DFT-LDA predicts that Mn2Fe4MgZnN2 (space group I4/mmm, no. 139) (remark: doubtful: it includes the strain energy of another functional's geometry) has a mixing energy relative to MnFe2ZnN and MnFe2MgN in the P4/mmm structure of 3.593 meV/atom.